Simulation summary

tetragonal LuPd₂Si₂ (I4/mmm, tetragonal), averaged over orientations, single crystal with fully diffuse surfaces by RPBE + a Boltzmann size-effect model (remark: not checked against measurements; its bulk resistivity comes from a calculation that missed its lab check) -> 295 K resistivity of a 5 nm-thick film 32.1 uOhm cm, 295 K resistivity of a 10 nm-thick film 25.7 uOhm cm, 295 K resistivity of a 20 nm-thick film 22.4 uOhm cm, 295 K resistivity of a 50 nm-thick film 20.5 uOhm cm